Simulation summary

- elementary step PF3* + * → PF2* + F* on NiAl(100) with Al termination: harmonic transition-state theory on RPBE//rev-vdW-DF2 (remark: further bonds break past the saddle) log10 of the forward rate constant in s⁻¹ (200 °C) 12.8, log10 of the forward rate constant in s⁻¹ (300 °C) 12.9, log10 of the forward rate constant in s⁻¹ (400 °C) 12.9, log10 of the reaction probability per collision from the gas (300 °C) 0.0
- zinc blende AlAs (#216), Be(Al) center, charge -1, atom: As with 1 Be at 2.31 Å and 3 Al at 2.45 Å, 2.3 Å from the defect: r2SCAN Bader charge of As (ground state) -1.99 e, change in the Bader charge of As (from the perfect crystal) 0.00 e
- HfZrO4 (#7), Sr(Hf)–Ta(Hf) complex, ordered alloy, lowest-energy configuration for each charge state: r2SCAN (remark: the spin is unsure; the pair may not be bound; its two charges lie on unlike sites or axes; not checked against measurements) transition level above valence band (-2/-3) 4.42 eV, pressure coefficient of the transition level's height above the valence band (-2/-3) 15 meV/GPa, pressure coefficient of the transition level's depth below the conduction band (-2/-3) -2 meV/GPa
- monoclinic HfO2, In(Hf)–Ta(Hf) complex, charge 0, atom: O with 1 Ta at 1.93 Å, 1 Hf at 2.08 Å and 1 In at 2.29 Å, 1.9 Å from the defect: HSE06 ΔSCF on r2SCAN geometries (remark: such values missed their lab check) core-level O 1s binding-energy shift (relative to the same site in the perfect crystal) 0.04 eV, core-level O 1s binding-energy shift (relative to the mean over O's sites in the perfect crystal) -0.22 eV